DFT results

compound, system, theory, remark, pre-reactive complex energy relative to the separated reactants (free molecule and empty glass) [eV]
SiO2 in the amorphous state, "reaction Si-O + NH3 → Si-NH2 + H-O of one molecule with one Si-O bond, attack at the Si of one SiO4 unit, 1.63 Å bond taken as typical, leaving O shared by 2 Si with a bridging angle of 125°", PBE0-D3(BJ) on r²SCAN+rVV10 geometries, not checked against measurements; a learned potential made the glass, -0.26
amorphous SiC:H with a hydrogen content of 42 at.% (simulation cell Si40C44H60), "reaction Si-H + NH3 → Si-NH2 + H2 of one molecule with one Si-H bond, at one 1.48 Å bond picked as typical, with the attacked Si bonded to 1 H, 1 C and 2 Si, and the leaving H to 1 Si", r²SCAN+rVV10, not checked against measurements; the glass is a bond-switching model, -0.22
"a-SiCN:H (39 at.% H, Si36N22C28H54)", "reaction Si-H + H2 → Si-H + H2 of one molecule with one Si-H bond, at a 1.48 Å scissile bond chosen as representative, where the attacked silicon has 1 H, 1 N and 2 C ligands and the leaving hydrogen binds 1 Si", PBE0-D3(BJ) on r²SCAN+rVV10 geometries, not checked against measurements; the glass is a bond-switching model, -0.16
PSG with a 1:8 P:Si atomic ratio (modeled as Si32P4O74), "reaction Si-O + HF → Si-F + H-O of one molecule with one Si-O bond, attack at the Si of one SiO4 unit, 1.61 Å bond taken as typical, leaving O shared by 2 Si with a bridging angle of 162°", r²SCAN+rVV10, not checked against measurements; the glass is a bond-switching model, -0.76